Simulation summary

Task: estimate the revPBE+D3(BJ) result for a sheet of In2SeS (Cm) (2-layer-thick film) (remark: doubtful).
Answer: EA 4.28 eV

Q: What does LDA give for the Sc3In2N5(100) surface (C2/m) (thickness t = 9.3 Å)?
A: The EA is 3.52 eV.

Task: estimate the r²SCAN+D3(BJ) result for a sheet of BiSbSeTe2 (R3m) (1 layer) (remark: doubtful).
Answer: EA 4.25 eV

Task: estimate the r²SCAN+rVV10 result for the GaAlNAs(11-20) surface (R3m) (thickness t = 7.1 Å).
Answer: EA 4.03 eV

Q: What does SCAN give for the beta-TaNO(001) surface (thickness t = 7.6 Å)?
A: The EA is 5.03 eV.

Task: estimate the PBE result for the ZnHgTe2(11-20) surface (R3m) (thickness t = 4.5 Å).
Answer: EA 3.63 eV

Task: estimate the PBEsol result for the (11-20) surface of In3GaAlP5 (R3m) (4.0 Å film).
Answer: EA 3.74 eV

Task: estimate the PBE+D3 result for a (0001) film of CdSnO3 (ca. 15 Å thick, in the ordered crystal's own setting).
Answer: EA 4.61 eV

Q: What does PBEsol give for a (010) film of ZrO2 (~8 Å thick, outermost Zr replaced by Sn)?
A: The EA is 4.24 eV.

Task: estimate the PBE+D3(BJ) result for a sheet of InOBr (Pmmn) (1 layer).
Answer: EA 4.76 eV

Q: What does PBE+D4 give for the (010) surface of InAl2PAs2 (Cm) (8.1 Å film)?
A: The EA is 3.99 eV.

Task: estimate the HSE06+D3(BJ) result for the rock-salt BaSe(001) surface (Fm-3m) (thickness t = 16.4 Å).
Answer: EA 2.14 eV
Measurements on BaSe (cubic, Fm-3m) find an electron affinity of 0.95 eV (298 K).

Q: What does r2SCAN give for a sheet of BN (P-6m2) (number of layers: 1)?
A: The EA is 0.80 eV.
Measurements on BN (cubic, F-43m) find an electron affinity of -0.3 eV.

Q: What does PBE give for a sheet of ScSb3STe5 (remark: doubtful)?
A: The EA is 3.99 eV.

Q: What does HSE03 give for a neutral Te vacancy in a sheet of GaGeTe (24-atom cell) (remark: doubtful)?
A: The EA is 4.52 eV.

Q: What does PBE give for the (010) surface of Sc3AlN4 (C2/m) (7.8 Å film)?
A: The EA is 2.82 eV.